Calculated properties

1. Tl2SBr2Cl4 (space group I4/mmm): DFT-PBEsol (remark: doubtful: the cell and its end members may not have kept one structure) energy of mixing ΔE<sub>mix</sub> (reference states: Tl<sub>2</sub>SCl<sub>6</sub> and Tl<sub>2</sub>SBr<sub>6</sub>, both in space group Fm-3m) 1.556 meV per atom